First-principles data

DFT-LDA predicts that α-mercurous molybdate (ε_[001] = +1.6%, uniaxial) has a hole effective mass (harmonic mean over directions) of 0.529 m_0. DFT (PBE) gives FeBi2ScO6 (space group R3, No. 146) a hole effective mass (harmonic mean over directions) of 3.357 m_0 and a largest local spin magnetic moment μ_spin of 3.928 μB. r²SCAN+D3(BJ) gives ZnCdMgS3 (space group P3m1, No. 156) ((0001) plane strained biaxially by +2.4%, remaining dimensions unchanged) a hole effective mass (harmonic mean over directions) of 0.566 m_0. mBJ gives potassium germanium iodide (space group R3m, No. 160) a hole effective mass (harmonic mean over directions) of 0.202 m_0. DFT-LDA predicts that In6TeSe2S3 (space group Cm, No. 8) (-3.6% [100] uniaxial strain, lateral dimensions fixed) has a hole effective mass (harmonic mean over directions) of 0.133 m_0. rev-vdW-DF2 gives MoWSSe3 (space group P3m1) (+3% uniaxial strain along [0001]) a hole effective mass (harmonic mean over directions) of 1.020 m_0, an E_strain of 2.043 meV per atom and a uniaxial stress (+ tensile, − compressive) of 1.139 GPa. WC gives ordered Ge0.5Si0.5O2 (space group I4_1md, No. 109) a hole effective mass (harmonic mean over directions) of 1.261 m_0. AM05 predicts that SnPb3Te4 (space group P4/mmm, No. 123) has a hole effective mass (harmonic mean over directions) of 0.070 m_0. r²SCAN+D3(BJ) gives Hf2ZrTiO8 (space group C222) (+2.4% biaxial strain in the (001) plane) (remark: doubtful) a hole effective mass (harmonic mean over directions) of 2.320 m_0. r2SCAN meta-GGA gives AgRbO (space group I4/mmm, No. 139) (remark: doubtful) a hole effective mass (harmonic mean over directions) of 4.195 m_0. DFT (PBE) gives Pb2InNbO6 (space group Amm2) (+1% biaxial strain in the (100) plane) a hole effective mass (harmonic mean over directions) of 0.794 m_0, an E_strain of 0.630 meV per atom and a half-trace of the in-plane stress tensor (compression negative) of 0.891 GPa. PBE+D3(BJ) gives MoO3 (space group Ama2) (on the lattice of CrO3) (remark: doubtful) a hole effective mass (harmonic mean over directions) of 2.086 m_0. vdW-DF-C09 predicts that MgPb2Se2Te (space group P-3m1, No. 164) (ε_[0001] = +2.4%, uniaxial) has a hole effective mass (harmonic mean over directions) of 0.226 m_0, an E_strain of 2.644 meV per atom and a uniaxial stress (+ tensile, − compressive) of 1.306 GPa. Experimentally, CdSe (P63mc) at ambient pressure has a hole mass of 0.6 m_e. DFT (PBE) gives wurtzite CdSe (space group P63mc) (at 6 GPa) a hole effective mass (harmonic mean over directions) of 0.220 m_0. DFT (PBEsol) predicts that monoclinic indium germanate (under an applied pressure of 6 GPa) (remark: doubtful) has a hole effective mass (harmonic mean over directions) of 1.763 m_0. r2SCAN meta-GGA gives Hf3Ge3N8 (space group C2) a hole effective mass (harmonic mean over directions) of 0.968 m_0. DFT (PBEsol) gives InGa4YN6 (space group P3m1) a hole effective mass (harmonic mean over directions) of 0.599 m_0. DFT (PBEsol) gives MgZn2S3 (space group Cc) a hole effective mass (harmonic mean over directions) of 0.426 m_0. r2SCAN meta-GGA gives Ag3SI (space group R3) a hole effective mass (harmonic mean over directions) of 1.187 m_0. DFT (PBEsol) gives CsRbPb2Cl6 (space group P4/mmm) a hole effective mass (harmonic mean over directions) of 0.168 m_0. DFT-LDA predicts that MnCaO2 (space group C2/m, No. 12) (remark: doubtful) has a hole effective mass (harmonic mean over directions) of 1.308 m_0. r2SCAN meta-GGA gives Hf2GeO6 (space group P-3m1, No. 164) a hole effective mass (harmonic mean over directions) of 0.998 m_0. mBJ gives HfSnSi2O8 (space group Pmmm, No. 47) a hole effective mass (harmonic mean over directions) of 2.401 m_0. DFT-LDA gives YAl2N3 (space group Cmc21) a hole effective mass (harmonic mean over directions) of 1.248 m_0.